MACE-MPA-0 (machine-learned potential) gives Ti4GaN2S (P-6m2, No. 187) a formation energy per atom of -1.43 eV per atom.
HSE06 gives TaNb3C4 (Pm-3m, No. 221) a formation energy per atom of -0.71 eV per atom.